Computed values

Q: What does GGA-PBEsol give for the (10-10) face of hexagonal SnTi2 (P63/mmc) (12.2 Å slab)?
A: The work function φ is 4.22 eV.

Q: What does r²SCAN give for the (101) face of tetragonal Co5Si (P4/mmm) (5.0 Å slab)?
A: The work function φ is 4.44 eV.

Task: estimate the r²SCAN+rVV10 result for the (10-10) surface of Pd6Ge2As (P-62m) (17.8 Å film).
Answer: work function φ 4.77 eV

Q: What does HSE give for the (001) surface of Zr2CuSi4 (Cmcm) (7.3 Å film)?
A: The work function φ is 4.31 eV.

Q: What does GGA-PBEsol give for the (110) face of tetragonal Al3Fe4Mn (P4/mmm) (9.9 Å slab)?
A: The work function φ is 4.79 eV.

Q: What does HSE give for a (100) film of Zr4PtCu (about 10 Å thick)?
A: The work function φ is 3.27 eV.

Q: What does r²SCAN give for the (110) face of cubic Al2MnV (F-43m) (16.6 Å slab) (remark: doubtful)?
A: The work function φ is 4.48 eV.

Task: estimate the r²SCAN+rVV10 result for the (001) face of tetragonal MoO6Ta2 (P42/mnm) (8.5 Å slab).
Answer: work function φ 3.56 eV

Task: estimate the HSE result for the (10-10) face of hexagonal Ga3NiSn2Y3 (P-62m) (6.2 Å slab) (remark: doubtful).
Answer: work function φ 3.63 eV

Task: estimate the HSE result for the (101) face of tetragonal Au4Nb (I4/m) (10.5 Å slab).
Answer: work function φ 5.11 eV

Q: What does r²SCAN give for the (100) face of orthorhombic B4Mn3 (Immm) (7.3 Å slab) (remark: doubtful)?
A: The work function φ is 4.54 eV.

Task: estimate the r²SCAN+D4 result for the (101) face of tetragonal AsSTh (P4/nmm) (10.7 Å slab).
Answer: work function φ 3.99 eV

Task: estimate the HSE03 result for the (010) face of orthorhombic InMgNi (Pnma) (8.6 Å slab).
Answer: work function φ 4.01 eV

Task: estimate the GGA-PBEsol result for the (11-20) face of rhombohedral AgPtRu2 (R3m) (6.8 Å slab).
Answer: work function φ 4.64 eV

Task: estimate the HISS result for a (100) film of La3PtTe2 (approximately 9 Å thick, indexed in the unit cell of the ordered structure) (remark: doubtful: this k-mesh is coarse for a metal).
Answer: work function φ 2.99 eV

Q: What does HISS give for the (110) face of tetragonal GeIn2STe2 (I4mm) (11.8 Å slab) (remark: doubtful)?
A: The work function φ is 4.22 eV.